transition-state theory on rev-vdW-DF2//r²SCAN+rVV10 gives (cyclopentadienyl)trimethoxohafnium adsorbed on a full inhibitor layer of (dimethylamino)trimethylsilane (bound by SiMe3(NMe2) + H* → SiC3H9* + C2H7N; 2.5 per nm²) on amorphous HfO2 with 6.7×10¹⁴ OH/cm² (10 Pa gas pressure, 1.19 nm² cell) (remark: not checked against measurements; one patch of a glass that a learned potential made; with estimated vibrations) a log₁₀ of the equilibrium fractional surface coverage of the undissociated molecule at 250 °C, reactions excluded of -8.3.
transition-state theory on rev-vdW-DF2//r²SCAN+rVV10 gives MoO2Cl2 adsorbed on a full inhibitor layer of 1,2-ethanedithiol (bound by ethanedithiol → C2H5S2* + ½ H2; 3.4 per nm²) on clean (100) surface of TiN (10 Pa gas pressure, 1.78 nm² cell) (remark: not checked against measurements; the inhibitors move aside, over an unknown barrier; the reference layer relaxed to a lower form; with estimated vibrations) a log₁₀ of the equilibrium fractional surface coverage of the undissociated molecule at 400 °C, reactions excluded of -2.8.
transition-state theory on rev-vdW-DF2//r²SCAN+rVV10 gives tetrakis(dimethylamido)hafnium adsorbed on a full inhibitor layer of diethyl disulfide (bound by Et2S2 → 2 C2H5S*; 2.5 per nm²), less one molecule per cell, on pristine Ru(0001) (10 Pa gas pressure, 1.57 nm² cell) (remark: not checked against measurements; with estimated vibrations) a log₁₀ of the equilibrium fractional surface coverage of the undissociated molecule at 250 °C, reactions excluded of -10.4.
transition-state theory on r²SCAN+rVV10 gives tetrakis(dimethylamido)hafnium adsorbed on a full inhibitor layer of (3-aminopropyl)triethoxysilane (bound by APTES → SiC7H18NO2* + C2H5O*; 1.3 per nm²) on pristine W(110) (10 Pa gas pressure, 1.48 nm² cell) (remark: not checked against measurements; the reference layer relaxed to a lower form; with estimated vibrations) a log₁₀ of the equilibrium fractional surface coverage of the undissociated molecule at 250 °C, reactions excluded of -9.2.
transition-state theory on HSE06-D3(BJ)//r²SCAN+rVV10 gives HfCl4 adsorbed on a full inhibitor layer of (dimethylamino)dimethyl(octyl)silane (bound by SiMe2(nOct)(NMe2) + H* → SiC10H23* + C2H7N; 2.8 per nm²), less one molecule per cell, on amorphous SiO2 with 4.1 OH per nm² (1.45 nm² cell, gas at 10 Pa) (remark: not checked against measurements; one patch of a glass that a learned potential made; the reference layer relaxed to a lower form; the slab has a lower form; with estimated vibrations) a log₁₀ of the equilibrium fractional surface coverage of the undissociated molecule at 250 °C, reactions excluded of -3.1.
transition-state theory on rev-vdW-DF2//r²SCAN+rVV10 predicts that bis(acetylacetonato)dicarbonylruthenium adsorbed on pristine Cu(111) (10 Pa gas pressure, 1.48 nm² cell) (remark: this method missed its lab check on desorption; the adsorbed molecule has a nearly broken bond) has a log₁₀ of the equilibrium fractional surface coverage of the undissociated molecule at 250 °C, reactions excluded of -3.8.
transition-state theory on ωB97M-V//r²SCAN+rVV10 predicts that H2 adsorbed on a-Al2O3 at 7.2 OH nm⁻² with surface-bound O-Co(C5H5)* from the CoCp2 + O-H* ligand-exchange step with cyclopentadiene elimination (10 Pa gas pressure, 1.11 nm² cell) (remark: not checked against measurements; includes a rearrangement of the surface; its electronic state is in doubt; one patch of a glass that a learned potential made; the precursor's own reaction is doubtful; the slab has a lower form) has a log₁₀ of the equilibrium fractional surface coverage of the undissociated molecule at 250 °C, reactions excluded of -11.5.